With ωB97X-D3(BJ), we obtain for the reactant complex (RC) for the ligand-exchange reaction TaH(CH3O)4 + BH3 → TaH2(CH3O)3 + BH2OCH3 in the gas phase (2S+1 = 1) a separation of the boron and oxygen atoms between which the reaction forms a bond of 2.92 Å and a Mayer bond order of the new B–O bond made by the reaction of 0.00. Calculations on the second transition state in the aqueous cleavage of the B-O bond of B(OH)2-OSi(OH)3 (a cluster model of borosilicate glass) by F⁻ (no further explicit waters, etchant at 1 mol/L, associative path; at this point: B-O breaks) with B3LYP-D4/C-PCM yield a B–O distance to the leaving group of 2.506 Å and a magnitude of the unstable-mode frequency of 90 cm^-1. With ωB97X-D3(BJ), we obtain for the reactant complex of the gas-phase ligand exchange Pt(acac)2 + BCl3 → Pt(acac)Cl + BCl2OC(CH3)(CHC(CH3)(O)) (singlet; acac: acetylacetonate) a separation of the boron and oxygen atoms between which the reaction forms a bond of 1.57 Å and a Mayer bond order of the new B–O bond made by the reaction of 0.66. With ωB97X-D3(BJ), we obtain for the reactant complex (RC) for the ligand-exchange reaction TaH2(CH3O)3 + BH3 → TaH3(CH3O)2 + BH2OCH3 in the gas phase (2S+1 = 1) a separation of the boron and oxygen atoms between which the reaction forms a bond of 2.95 Å and a Mayer bond order of the new B–O bond made by the reaction of 0.00. With B3LYP-D4/C-PCM, we obtain for the second transition state in the aqueous cleavage of the B-O bond of B(OH)2-OSi(OH)3 (a cluster model of borosilicate glass) by HF (6 further explicit waters, etchant at 1 mol/L, associative path; at this point: H transfer) a B–O distance to the leaving group of 1.550 Å and a magnitude of the unstable-mode frequency of 559 cm^-1.